{"formula": "AlGa3N3P", "sg": "R3m", "xc": "SevenNet-l3i5+D3(BJ) (machine-learned potential)", "wavenumber of the lowest-lying optical phonon at the Brillouin zone centre (negative if imaginary) [1/cm]": 138.8}
{"formula": "IrTiGe", "sg": "P-6m2", "xc": "DFT (LDA)", "wavenumber of the lowest-lying optical phonon at the Brillouin zone centre (negative if imaginary) [1/cm]": 103.2}